We ran LC-ωPBE on silicon dangling bond with two Si neighbors and one O neighbor, near the interface between Si(001) and HfSiO₄ (0.7 Å into the Si from interface 1, the upper (001) face of Si against HfSiO4, total charge 0, reaction: among the atoms of Si• + HCl, a step that breaks O-Hf and O-H and forms Si-H and Si-Cl) (remark: one path at one site in one model; a more direct path may be much lower; not checked against measurements) and found that its energy of the transition state relative to the neutral dangling bond alone and HCl in the gas is 1.57 eV.